Calculated properties

With r²SCAN+rVV10, we obtain for an Al atom (in C2H6AlO; bonded to O and C, and to 2 O of the surface) of the adsorbed product of the step O-AlEt2* + H2O → O-AlEt(OH)* + C2H6 (earlier: AlEt3 monomer binds at O-H and loses Et as C2H6) on hydroxyl-terminated α-Al2O3(0001) at a bridging OH coverage of 15.3 nm⁻² (areal coverage of 0.73 per square nanometer) (remark: the product may have lower forms) an Al-O bond distance of 1.76 Å, an Al-C bond distance of 1.98 Å, a shortest Al–O bond length to the surface of 1.76 Å, a largest Al(adsorbate)–O(surface) bond distance of 1.87 Å and a height h above the top non-H atom of the adsorbate-free slab of 1.4 Å.